{"compound": "CuPt-ordered InGaP2", "space_group": "R3m", "system": "(11-20) surface, 8.0 Å film", "method": "PBE", "valence band maximum below the vacuum level [eV]": 5.3}
{"compound": "ordered AlTe0.5Se0.5", "space_group": "R3m", "system": "Se_Te⁰, calculated in a cell of 52 atoms", "method": "HSE06", "calculated largest eigenvalue gap in the neighborhood of the Fermi level [eV]": 1.604, "calculated gap between the highest occupied and lowest unoccupied levels [eV]": 1.604}
{"compound": "GeBi2Sb2Te7", "space_group": "P3m1", "system": "Zr substituting for Bi (site 1 of 2), 25% Zr", "method": "rev-vdW-DF2", "a [Å]": 4.299, "length of lattice vector c [Å]": 24.01, "average bond length at the dopant site (6 nearest neighbors) [Å]": 2.981, "relative change in volume per atom [%]": -1.410}
{"compound": "C2MoSi", "space_group": "P63mc", "method": "LDA", "DOS within ~0.2 eV of EF [states/eV per atom]": 0.356}